When the bismuth nickel rhenium oxide BiNiReO6 (space group Cc) is calculated with PBEsol+U, the maximum longitudinal piezoelectric constant e33 is 0.29 C/m2 and the hydrostatic piezoelectric strain constant is 8.2 pC/N.